Calculated properties

| crystal | case | method | remark | result |
|---|---|---|---|---|
| amorphous Ga-Zn oxide (Ga:Zn = 5:1) | H that isn't a hydroxyl's at an O vacancy holding two H (charge +1; with a neutral H atom or a hole on O) | r2SCAN meta-GGA | not checked against measurements; a learned potential made the glass; such forms are almost never the stable ones | mean ¹H A<sub>iso</sub> over 4 sites 540 MHz; minimum isotropic ¹H HFCC across 4 sites 6 MHz; ¹H Fermi contact hyperfine coupling (highest of 4 sites) 1272 MHz; standard deviation (1σ) of the ¹H isotropic hyperfine coupling constant over 4 sites 609 MHz |
| α-quartz germanium dioxide | phosphorus at the germanium position, μ<sub>i</sub> = μ<sub>i</sub>(pure element) for every species | HSE06 hybrid DFT | a lower state may be missing; not checked against measurements | formation energy (E<sub>F</sub> = E<sub>g</sub>/2) -2.48 eV; lowest-formation-energy charge state at midgap 1 e; formation energy (charge +1, Fermi level at VBM) -5.41 eV |